Simulation summary

Calculations on the reaction [C5H7O2]* + HfCp2Me2 → Me* + [C5H7O2]Hf(C5H5)2Me* (HfCp2Me2 = bis(cyclopentadienyl)dimethylhafnium) at a full inhibitor layer of acetylacetone (enol) (bound by Hacac → C5H7O2* + ½ H2; 2.7 per nm²) on clean tungsten (110) surface (1.48 nm² surface unit cell, gas-phase pressure of 10 Pa) with transition-state theory on rev-vdW-DF2//r2SCAN+rVV10 (remark: not checked against measurements; an unconfirmed saddle; with estimated vibrations) yield a log10 of net reaction events per site per second at 150 °C, disregarding competing reactions of -23.8, a log10 of net reaction events per site per second at 250 °C, disregarding competing reactions of -20.0 and a log10 of net reaction events per site per second at 350 °C, disregarding competing reactions of -17.5. With transition-state theory on HSE06-D3(BJ)//r2SCAN+rVV10, we obtain for the reaction O-[C4H12NSi]* + MoOF4 → O-MoOF3* + [C4H12NSi]F at a full inhibitor layer of bis(dimethylamino)dimethylsilane (bound by SiMe2(NMe2)2 + H* → SiC4H12N* + C2H7N; 1.8 per nm²) on a-Al2O3 (7.2 OH/nm²) (1.11 nm² surface unit cell, gas-phase pressure of 10 Pa) (remark: not checked against measurements; from a constrained structure, not a true saddle; one patch of a glass that a learned potential made; other bonds change too; the slab has a lower form; with estimated vibrations) a log10 of net reaction events per site per second at 250 °C, disregarding competing reactions of -5.6, a log10 of net reaction events per site per second at 400 °C, disregarding competing reactions of -4.4 and a log10 of net reaction events per site per second at 550 °C, disregarding competing reactions of -3.6. Calculations on the reaction [C2H5O]* + MoO2Cl2 → Cl* + [C2H5O]MoO2Cl at a full inhibitor layer of ethanol (bound by EtOH + OH* → C2H5O* + H2O; 4.1 per nm²), less one molecule per cell, on a-TiO2 (4.1 OH/nm²) (1.46 nm² surface unit cell, gas-phase pressure of 10 Pa) with transition-state theory on ωB97M-V//r2SCAN+rVV10 (remark: not checked against measurements; in the adsorbed product the ligand only bridges to the surface; no saddle was found; one patch of a glass that a learned potential made; the products lie above the transition state; with estimated vibrations) yield a log10 of net reaction events per site per second at 250 °C, disregarding competing reactions of 4.1, a log10 of net reaction events per site per second at 400 °C, disregarding competing reactions of 4.1 and a log10 of net reaction events per site per second at 550 °C, disregarding competing reactions of 4.0. With transition-state theory on HSE06-D3(BJ)//r2SCAN+rVV10, we obtain for the reaction MoCl5 → MoCl4* + Cl* (opening one of the surface's Si-O bonds) on dried amorphous SiO2 with 1.4 × 10¹⁴ free OH/cm² and strained, exposed surface Si (1.45 nm² surface unit cell, gas-phase pressure of 10 Pa) (remark: r2SCAN+rVV10 missed its lab check on sticking probabilities; an upper limit; no saddle was found; one patch of a glass that a learned potential made; the slab has a lower form) a log10 of net reaction events per site per second at 150 °C, disregarding competing reactions of 4.2, a log10 of net reaction events per site per second at 250 °C, disregarding competing reactions of 4.1, a log10 of net reaction events per site per second at 350 °C, disregarding competing reactions of 4.1 and a log10 of net reaction events per site per second at 450 °C, disregarding competing reactions of 4.1. Calculations on the reaction RuO4 → RuO3* + O* at a full inhibitor layer of pyridine (bound by pyridine → pyridine*; 2.5 per nm²), less one molecule per cell, on bare Ru(0001) (1.57 nm² cell, gas at 10 Pa) with transition-state theory on rev-vdW-DF2//r2SCAN+rVV10 (remark: not checked against measurements; from a constrained structure, not a true saddle; its electronic state is in doubt; with estimated vibrations) yield a log10 of net reaction events per site per second at 150 °C, disregarding competing reactions of 4.3, a log10 of net reaction events per site per second at 250 °C, disregarding competing reactions of 4.3 and a log10 of net reaction events per site per second at 350 °C, disregarding competing reactions of 4.2. Calculations on the reaction O-H* + Hf(NMe2)4 → O-Hf(NMe2)3* + HNMe2 (Hf(NMe2)4 = tetrakis(dimethylamido)hafnium) at a full inhibitor layer of 3-hexyne (bound by hexyne + H* → C6H11*; 2.5 per nm²), less one molecule per cell, on a-HfO2 (6.7 OH/nm²) (1.19 nm² surface unit cell, gas-phase pressure of 10 Pa) with transition-state theory on ωB97M-V//r2SCAN+rVV10 (remark: not checked against measurements; one patch of a glass that a learned potential made; with estimated vibrations) yield a log10 of net reaction events per site per second at 150 °C, disregarding competing reactions of 3.5, a log10 of net reaction events per site per second at 250 °C, disregarding competing reactions of 1.5 and a log10 of net reaction events per site per second at 350 °C, disregarding competing reactions of 0.2. With transition-state theory on optB88-vdW//r2SCAN+rVV10, we obtain for the reaction [CO2]H* + RuO4 → [CO2]ORuO2(OH)* at a full inhibitor layer of HCOOH (bound by HCOOH + NH2* → CHO2* + NH3; 4.3 per nm²), less one molecule per cell, on amorphous Si3N4 surface with 4.3 NH2 nm⁻² and 4.3 NH nm⁻² (1.16 nm² surface unit cell, gas-phase pressure of 10 Pa) (remark: not checked against measurements; its edge-sharing tetrahedra may be unusually reactive; one patch of a glass that a learned potential made; the slab has a lower form; with estimated vibrations) a log10 of net reaction events per site per second at 150 °C, disregarding competing reactions of 0.1, a log10 of net reaction events per site per second at 250 °C, disregarding competing reactions of 0.2 and a log10 of net reaction events per site per second at 350 °C, disregarding competing reactions of 0.1. Calculations on the reaction O-H* + Ru(tmm)(CO)3 → O-Ru(CO)3(tmm·H)* (Ru(tmm)(CO)3 = tricarbonyl(trimethylenemethane)ruthenium) at a full inhibitor layer of (dimethylamino)trimethylsilane (bound by SiMe3(NMe2) + H* → SiC3H9* + C2H7N; 3.4 per nm²), less one molecule per cell, on a-InGaZnO4 (6.9 OH/nm²) (1.16 nm² surface unit cell, gas-phase pressure of 10 Pa) with transition-state theory on r2SCAN+rVV10 (remark: not checked against measurements; from a constrained structure, not a true saddle; one patch of a glass that a learned potential made; the product can fall back, so it assumes a further step that takes 1 s; the slab has a lower form; the true top may be higher; with estimated vibrations) yield a log10 of net reaction events per site per second at 150 °C, disregarding competing reactions of -29.0, a log10 of net reaction events per site per second at 250 °C, disregarding competing reactions of -26.1 and a log10 of net reaction events per site per second at 350 °C, disregarding competing reactions of -24.1. Calculations on the reaction MoF6 → MoF5* + F* on clean platinum (111) surface (1.07 nm² surface unit cell, gas-phase pressure of 10 Pa) with transition-state theory on optB88-vdW//r2SCAN+rVV10 (remark: r2SCAN+rVV10 missed its lab check on sticking probabilities; a higher saddle may lie on the way; a structure isn't fully relaxed; its electronic state is in doubt; the product can fall back, so it assumes a further step that takes 1 s) yield a log10 of net reaction events per site per second at 150 °C, disregarding competing reactions of -15.6, a log10 of net reaction events per site per second at 250 °C, disregarding competing reactions of -14.7, a log10 of net reaction events per site per second at 350 °C, disregarding competing reactions of -14.1 and a log10 of net reaction events per site per second at 450 °C, disregarding competing reactions of -13.6. Calculations on the reaction RuCp2 → C10H9Ru* + H* (by C-H scission, with the H going to the surface's N; RuCp2 = bis(cyclopentadienyl)ruthenium) at a full inhibitor layer of pyridine (bound by pyridine → C5H4N* + ½ H2; 4.5 per nm²), less one molecule per cell, on pristine (100) surface of TiN (1.78 nm² surface unit cell, gas-phase pressure of 10 Pa) with transition-state theory on r2SCAN+rVV10 (remark: not checked against measurements; a higher saddle may lie on the way; an unconfirmed saddle; other bonds change too; the inhibitors move aside, over an unknown barrier; the product can fall back, so it assumes a further step that takes 1 s; with estimated vibrations) yield a log10 of net reaction events per site per second at 150 °C, disregarding competing reactions of -26.5, a log10 of net reaction events per site per second at 250 °C, disregarding competing reactions of -23.8 and a log10 of net reaction events per site per second at 350 °C, disregarding competing reactions of -21.9. Calculations on the reaction Ru(EtCp)2 → C14H17Ru* + H* (by C-H scission; Ru(EtCp)2 = bis(ethylcyclopentadienyl)ruthenium) at a full inhibitor layer of HCOOH (bound by HCOOH → CHO2* + ½ H2; 6.7 per nm²) on clean copper (111) surface (1.48 nm² surface unit cell, gas-phase pressure of 10 Pa) with transition-state theory on optB88-vdW//r2SCAN+rVV10 (remark: not checked against measurements; an unconfirmed saddle; assumes that the H is carried off; the inhibitors move aside, over an unknown barrier; with estimated vibrations) yield a log10 of net reaction events per site per second at 150 °C, disregarding competing reactions of -18.9, a log10 of net reaction events per site per second at 250 °C, disregarding competing reactions of -15.4 and a log10 of net reaction events per site per second at 350 °C, disregarding competing reactions of -13.0. Calculations on the reaction O-H* + SiMe3(NMe2) → O-SiMe3* + HNMe2 (SiMe3(NMe2) = (dimethylamino)trimethylsilane) on a-Si2N2O (NH2: 1.7 nm⁻², OH: 3.4 nm⁻², NH: 3.4 nm⁻²) (1.18 nm² surface unit cell, gas-phase pressure of 10 Pa) with transition-state theory on optB88-vdW//r2SCAN+rVV10 (remark: r2SCAN+rVV10 missed its lab check on sticking probabilities; its edge-sharing tetrahedra may be unusually reactive; one patch of a glass that a learned potential made; the slab has a lower form) yield a log10 of net reaction events per site per second at 150 °C, disregarding competing reactions of 1.3, a log10 of net reaction events per site per second at 250 °C, disregarding competing reactions of 0.6, a log10 of net reaction events per site per second at 350 °C, disregarding competing reactions of 0.1 and a log10 of net reaction events per site per second at 450 °C, disregarding competing reactions of -0.3. Calculations on the reaction O-[C3H9Si]* + MoCl5 → O-MoCl4* + [C3H9Si]Cl at a full inhibitor layer of (dimethylamino)trimethylsilane (bound by SiMe3(NMe2) + H* → SiC3H9* + C2H7N; 3.0 per nm²), less one molecule per cell, on hydroxylated m-ZrO2(-111), bridging OH coverage 4.5 nm⁻² (1.33 nm² surface unit cell, gas-phase pressure of 10 Pa) with transition-state theory on r2SCAN+rVV10 (remark: not checked against measurements; an unconfirmed saddle; other bonds change too; with estimated vibrations) yield a log10 of net reaction events per site per second at 250 °C, disregarding competing reactions of 1.2, a log10 of net reaction events per site per second at 400 °C, disregarding competing reactions of 3.4 and a log10 of net reaction events per site per second at 550 °C, disregarding competing reactions of 3.0. With transition-state theory on optB88-vdW//r2SCAN+rVV10, we obtain for the reaction Mo(MeCp)(CO)2(NO) → O* + C8H7MoNO2* (Mo(MeCp)(CO)2(NO) = dicarbonyl(methylcyclopentadienyl)(nitrosyl)molybdenum) at a full inhibitor layer of (dimethylamino)trimethylsilane (bound by SiMe3(NMe2) → SiC5H14N* + ½ H2; 2.0 per nm²) on clean molybdenum (110) surface (1.54 nm² surface unit cell, gas-phase pressure of 10 Pa) (remark: not checked against measurements; from a constrained structure, not a true saddle; the inhibitors move aside, over an unknown barrier; the rate leaves out the wait in a deeper state, so may be far too fast; the top may be a constrained point on the way into the layer; with estimated vibrations) a log10 of net reaction events per site per second at 150 °C, disregarding competing reactions of 0.1, a log10 of net reaction events per site per second at 250 °C, disregarding competing reactions of -0.3 and a log10 of net reaction events per site per second at 350 °C, disregarding competing reactions of -0.5. Calculations on the reaction [C6H6N]* + MoCl5 → Cl* + [C6H6N]MoCl4 at a full inhibitor layer of aniline (bound by aniline + OH* → C6H6N* + H2O; 2.7 per nm²), less one molecule per cell, on amorphous MoO3 with 4.1 OH per nm² (a model of molybdenum's native oxide) (1.46 nm² cell, gas at 10 Pa) with transition-state theory on optB88-vdW//r2SCAN+rVV10 (remark: not checked against measurements; a structure isn't fully relaxed; an inhibitor lifts off the surface, over an unknown barrier; from a constrained structure, not a true saddle; its electronic state is in doubt; one patch of a glass that a learned potential made; with estimated vibrations) yield a log10 of net reaction events per site per second at 250 °C, disregarding competing reactions of 0.5, a log10 of net reaction events per site per second at 400 °C, disregarding competing reactions of 3.7 and a log10 of net reaction events per site per second at 550 °C, disregarding competing reactions of 3.4. Calculations on the reaction N-H* + Ru(acac)3 → N-Ru(acac)2* + Hacac (Ru(acac)3 = tris(acetylacetonato)ruthenium) on AlN(0001) with 3/4 ML NH2 and 1/4 ML NH3 on the top-layer Al atoms (1.00 nm² surface unit cell, gas-phase pressure of 10 Pa) with transition-state theory on r2SCAN+rVV10 (remark: this method missed its lab check on sticking probabilities; a higher saddle may lie on the way; crowded by its periodic images; the polar slab has an unscreened field) yield a log10 of net reaction events per site per second at 150 °C, disregarding competing reactions of -9.5, a log10 of net reaction events per site per second at 250 °C, disregarding competing reactions of -8.6, a log10 of net reaction events per site per second at 350 °C, disregarding competing reactions of -8.0 and a log10 of net reaction events per site per second at 450 °C, disregarding competing reactions of -7.5. Calculations on the reaction SiH2Cl2 → SiH2Cl* + Cl* (opening one of the surface's Si-Ge bonds) on dimerized (100) face of Si0.5Ge0.5 (2×1 reconstruction, every dimer atom singly Cl-terminated) (1.22 nm² surface unit cell, gas-phase pressure of 10 Pa) with transition-state theory on HSE06-D3(BJ)//r2SCAN+rVV10 (remark: r2SCAN+rVV10 missed its lab check on sticking probabilities; a lower path may exist; one random arrangement of the alloy; the product can fall back, so it assumes a further step that takes 1 s; with estimated vibrations) yield a log10 of net reaction events per site per second at 150 °C, disregarding competing reactions of -27.0, a log10 of net reaction events per site per second at 250 °C, disregarding competing reactions of -24.3, a log10 of net reaction events per site per second at 350 °C, disregarding competing reactions of -22.5 and a log10 of net reaction events per site per second at 450 °C, disregarding competing reactions of -21.2.